DFT results

Task: estimate the r²SCAN on HSE06 geometries result for the complex formed by Zn substituting for Ga and Be substituting for Ga in wurtzite GaN (P6_3mc) (charge -1, spin 1/2, about C1 symmetry, nucleus: Ga with 4 N at 1.94 to 1.95 Å, 1.95 Å from the atom with the most spin).
Answer: quadrupole coupling eQVzz/h of ⁶⁹Ga 6.46 MHz and net spin on the atom (in its Voronoi cell) -0.005 electrons